First-principles data

Within DFT-PBEsol, Ge_Sb (6-fold site) in monoclinic calcium diantimonide (CaSb2) (P21/m, No. 11) (1-in-16 replacement) is found to have an electronic density of states near the Fermi level (within about 0.4 eV) of 0.313 states/eV per atom.
monoclinic Ni1 Pt5 Si8 V2 (Pm, No. 6) was studied in revTPSS, where its electronic density of states near the Fermi level (within about 0.4 eV) equals 0.457 states/eV per atom, its spin polarization ratio near the Fermi energy equals -1.08 % and its largest atomic spin magnetic moment equals 1.166 μB.